Calculated properties

At the PBEsol + Landauer transport level, the metal-to-metal interface of bcc W(110) with an interfacial C dose of 3.5 × 10¹⁴ at/cm² (listed from the bottom up, close-packed rows parallel) (remark: the same calculation in r2SCAN missed its lab check on sharp joins of pure metals; an idealized interface) shows a specific resistance of 0.554 fΩ m², a mean electron reflection probability of 33.0 % and a Landauer conductance per area of 0.5963 ×10¹⁵ S/m².
At the PBEsol + Landauer transport level, the fcc Au Σ9[1-10](771)/(-5-57) ATGB (remark: the same calculation in r2SCAN missed its lab check; a lower structure may exist; may depend on the cell's size) shows a specific resistance of 0.368 fΩ m², a mean electron reflection probability (incident from the (771) grain) of 26.5 %, a mean electron reflection probability (incident from the (-5-57) grain) of 22.1 % and a Landauer conductance per area of 0.6605 ×10¹⁵ S/m².
At the PBEsol + Landauer transport level, the fcc iridium (001) junction containing 6.8 fluorine atoms per square nanometre at the interface (listed from the bottom up, close-packed rows parallel) (remark: the same calculation in r2SCAN missed its lab check on sharp joins of pure metals; an idealized interface; a lower structure may exist) shows a specific resistance of 0.581 fΩ m², a mean electron reflection probability of 54.2 % and a Landauer conductance per area of 0.9330 ×10¹⁵ S/m².
At the PBEsol + Landauer transport level, the rock-salt TaC(001) / fcc Rh(111) junction (listed from the bottom up, matched at 3:5 surface cells, strained by up to 2.2%, each crystal's close-packed rows turned from the last one's by 14°) (remark: the same calculation in r2SCAN missed its lab check on sharp joins of pure metals; an idealized interface) shows a specific resistance of 1.29 fΩ m², a mean electron reflection probability (incident from the lower TaC) of 47.8 %, a mean electron reflection probability (incident from the upper Rh) of 78.2 % and a Landauer conductance per area of 0.4877 ×10¹⁵ S/m².